crystal	space group	case	functional	result
MnBi<sub>2</sub>Se<sub>4</sub>	C2/m, No. 12	biaxial ε<sub>∥</sub> = -0.5%, (001) plane	PBEsol	longest distance from Mn to its first shell of neighbours 2.714 Å; strain normal to the (001) plane 0.518 %
NbMnIrNi	Pmm2, No. 25	ε_[100] = -1%, uniaxial	PBEsol	longest distance from Mn to its first shell of neighbours 2.740 Å; mean transverse strain 0.213 %